When an O atom (bonded to 2 In and 1 Ga; 2.53 Å from the defect) at interstitial H (charge -1; as a hydroxyl; nearest metals Ga at 2.3 Å, Ga at 2.5 Å, In at 2.7 Å, In at 2.9 Å and Ga at 2.9 Å) in a-InGaZnO4 obtained at a quenching rate of 3 K ps⁻¹ is calculated with HSE06 on r2SCAN geometries (remark: such values missed their lab check; a learned potential made the glass; it may ionize in a larger cell; metals trap two of the electrons, and in HSE06 such forms are almost never as stable as charge +1; includes a lasting rearrangement of the glass), the quadrupole coupling C_Q of ¹⁷O is 5.21 MHz.